Calculated properties

With DFT (PBEsol), we obtain for the (100) CaRuO<sub>3</sub> surface (space group Pnma) (film 11.1 angstroms in thickness) a density of states N(E) averaged over approximately E<sub>F</sub> ± 0.2 eV of 0.647 states/eV per atom, a DOS spin polarization near E<sub>F</sub> of -14.70 % and a maximum spin magnetic moment on a single atom of 0.826 μ_B.

Calculations on the (001) delta′-Ti<sub>2</sub>N surface (film 4.4 angstroms in thickness) with BLYP yield a density of states N(E) averaged over approximately E<sub>F</sub> ± 0.2 eV of 0.613 states/eV per atom.

Calculations on the (100) FeCo<sub>2</sub>Ni<sub>3</sub> surface (space group C2/m) (film 8.0 angstroms in thickness) with DFT-LDA yield a density of states N(E) averaged over approximately E<sub>F</sub> ± 0.2 eV of 1.178 states/eV per atom, a DOS spin polarization near E<sub>F</sub> of -73.52 % and a maximum spin magnetic moment on a single atom of 2.712 μ_B.

Calculations on the (100) PtCu<sub>6</sub> surface (space group C2/m) (film 8.6 angstroms in thickness) with DFT (PBEsol) yield a density of states N(E) averaged over approximately E<sub>F</sub> ± 0.2 eV of 0.373 states/eV per atom.

Calculations on the (11-20) MgPb surface (space group R-3m) (film 8.9 angstroms in thickness) with DFT (PBEsol) yield a density of states N(E) averaged over approximately E<sub>F</sub> ± 0.2 eV of 0.523 states/eV per atom.

With DFT (PBE), we obtain for CoB<sub>4</sub> (space group Pnnm) a density of states N(E) averaged over approximately E<sub>F</sub> ± 0.2 eV of 0.438 states/eV per atom.

With LDA (VWN), we obtain for a film with its surfaces parallel to the (001) planes of NaTl (about 8 Å thick, with silver in place of the outermost sodium) a density of states N(E) averaged over approximately E<sub>F</sub> ± 0.2 eV of 0.709 states/eV per atom.

Experiment gives CoFe (Pm-3m) an ordered moment of 2.9 μB (for Fe, ordered alloy, neutron diffraction and magnetometer). With DFT (PBE), we obtain for CoFe (space group C2/m) a density of states N(E) averaged over approximately E<sub>F</sub> ± 0.2 eV of 0.834 states/eV per atom, a DOS spin polarization near E<sub>F</sub> of -64.03 % and a maximum spin magnetic moment on a single atom of 2.630 μ_B.